First-principles data

Within a constant relaxation time in r2SCAN with spin-orbit coupling, Ta3Rh2IrSn3 [Imm2] (temperature: 300, doping: 20) is found to have a CRTA Seebeck coefficient α at an n-type carrier density of 10²⁰ cm⁻³ and 300 K of -98 μV K⁻¹ and a Seebeck coefficient at 300 K and a hole concentration of 10²⁰ cm⁻³ in the constant relaxation time approximation of 329 μV K⁻¹.

Within a constant relaxation time in r2SCAN with spin-orbit coupling, half-Heusler TiPdSn [F-43m] (temperature: 300, doping: 20) is found to have a CRTA Seebeck coefficient α at an n-type carrier density of 10²⁰ cm⁻³ and 300 K of -210 μV K⁻¹ and a Seebeck coefficient at 300 K and a hole concentration of 10²⁰ cm⁻³ in the constant relaxation time approximation of 246 μV K⁻¹.